DFT results

compound & symmetry & case & method & density of states N(E) averaged over approximately E_F ± 0.4 eV [states/eV per atom] & strain energy [meV/atom] & mean biaxial stress (tension positive) [GPa] \\
\hline
Ta3Nb3C2N4 & Cm & -1% biaxial strain in the (001) plane & PBEsol & 0.331 & 4.350 & -6.760 \\